Compound  Space group  Theory  Result
Ag2 Al1 Ti1  P4mm  PBEsol  density 7.474 g/cm³; mean distance to the nearest neighbour 2.781 Å; lattice constant a 2.872 Å; lattice constant c 7.827 Å; mean distance from the Ag site to its first shell of neighbours 2.905 Å
Al3 B1 N4  Cm  PBEsol  density 3.297 g/cm³; mean distance to the nearest neighbour 1.731 Å; lattice constant a 10.86 Å; lattice constant b 2.990 Å; lattice constant c 5.178 Å; β of the conventional cell 117.7 °
B1 In2 P3  I-4m2  PBEsol  density 4.600 g/cm³; mean distance to the nearest neighbour 2.302 Å; lattice constant a 3.747 Å; lattice constant c 17.14 Å; mean distance from the B site to its 4 nearest neighbours 2.131 Å
Cu1 La1 O2  C2/m  r2SCAN  density 5.382 g/cm³; mean distance to the nearest neighbour 1.964 Å; mean distance from La to its 6 nearest neighbours 2.443 Å